We ran r2SCAN+U on V4O5F7 (P1) and found that its electron effective mass me* at 3° from a is 0.99 m₀ and its me* at 28° from [01−1] is 2.2 m₀. When CuNi5 (Cmmm) is calculated with r2SCAN meta-GGA, the average net Bader charge per Ni atom is -0.01 e and the average net Bader charge per Cu atom is 0.03 e. When C12H19BiN2O4S (Pc) is calculated with r2SCAN+rVV10, the main component Vzz of the EFG tensor at Bi is -151 ×10²¹ V/m², the EFG asymmetry parameter η at the Bi site is 0.23, the magnitude of CQ(Bi) is 1541 MHz, the Bi NQR frequency ν_NQR (highest line) is 256 MHz, the main component Vzz of the EFG tensor at S is -3.32 ×10²¹ V/m² and the EFG asymmetry parameter η at the S site is 0.78. When NbO4Ti (P-1) is calculated with r2SCAN+U, the total magnetic moment per atom is 0.00 Bohr magnetons per atom.